Computed values

LaF3(0001), ligand transfer F* + Ga(NMe2)3 → NMe2* + GaF(NMe2)2, which hands NMe2 to a top La atom (originally bonded to 9 F), 1.33 nm² cell by r²SCAN+rVV10 -> Bader charge of the reacting La atom at the transition state 2.31 e, Bader charge of the reacting F atom at the transition state -0.79 e, Bader charge of the reacting Ga atom at the transition state 1.80 e, Bader charge of the reacting N atom at the transition state -1.17 e